Calculated properties

Ga₃InN₂Sb₂(112̄0) surface (No. 160), slab thickness = 9.5 Å by PBEsol => calculated Eg 0.00 eV
Al₃In₂PdY₃(101̄0) surface (No. 189), slab thickness = 18.5 Å by vdW-DF3-opt2 => electron work function 3.73 eV